Calculated properties

CuAu-I-type GaSb<sub>0.5</sub>As<sub>0.5</sub>, +1.6% (110) biaxial strain; AM05; strain-induced change in total energy: 3.471 meV per atom; average in-plane stress (tensile positive): 1.445 GPa
GeN<sub>4</sub>Si<sub>2</sub> [Cc, no. 9], (010) in-plane biaxial strain of +1%, no out-of-plane cell relaxation; PET-OMAD-S (machine-learned potential); strain-induced change in total energy: 3.451 meV per atom; average in-plane stress (tensile positive): 5.374 GPa
BaPd2PAs [P4/mmm], +3% biaxial strain in the (001) plane, other dimensions held; GGA-PBE; strain-induced change in total energy: 15.48 meV per atom; average in-plane stress (tensile positive): 3.886 GPa
hercynite (iron(II) aluminate), (001) in-plane biaxial strain of +2.25%, no out-of-plane cell relaxation; PET-OMat-S (machine-learned potential); strain-induced change in total energy: 11.66 meV per atom; average in-plane stress (tensile positive): 7.851 GPa
w-indium(III) nitride, -2.25% (11-20) biaxial strain; PW91; strain-induced change in total energy: 10.47 meV per atom; average in-plane stress (tensile positive): -4.556 GPa
hexagonal mercury oxide, (0001) in-plane biaxial strain of +1.5%, no out-of-plane cell relaxation; PBE+D3(BJ); strain-induced change in total energy: 1.113 meV per atom; average in-plane stress (tensile positive): 0.927 GPa
ordered Ge<sub>0.5</sub>Si<sub>2.5</sub>N<sub>4</sub> [Pm, no. 6], ε = +2% along [010], all other strain components zero; GFN1-xTB (tight binding); strain-induced change in total energy: 4.993 meV per atom; σ (uniaxial, tension positive): 6.869 GPa
Ag<sub>2</sub>CuSn [Pmn2<sub>1</sub>, no. 31], -1.6% (100) biaxial strain; MACE-MPA-0 (machine-learned potential); strain-induced change in total energy: 2.224 meV per atom; average in-plane stress (tensile positive): -1.282 GPa
MgZnO2 [P3m1], -3.6% biaxial strain in the (0001) plane; rigid-ion Morse (force field); strain-induced change in total energy: 23.73 meV per atom; average in-plane stress (tensile positive): -9.195 GPa
MgNiFe4O8 [R3m], -1.6% biaxial strain in the (0001) plane; MACE-MPA-0 (machine-learned potential) (remark: not the ground state); strain-induced change in total energy: 5.446 meV per atom; average in-plane stress (tensile positive): -4.870 GPa
AlGaInO<sub>6</sub>Sc [R3, no. 146], +3% (0001) biaxial strain; MACE-MPA-0 (machine-learned potential); strain-induced change in total energy: 21.86 meV per atom; average in-plane stress (tensile positive): 10.37 GPa
ordered Hg<sub>0.5</sub>Zn<sub>0.5</sub>S [P3m1, no. 156], -1% (10-10) biaxial strain; PET-OMAD-S+D3(BJ) (machine-learned potential); strain-induced change in total energy: 1.394 meV per atom; average in-plane stress (tensile positive): -1.030 GPa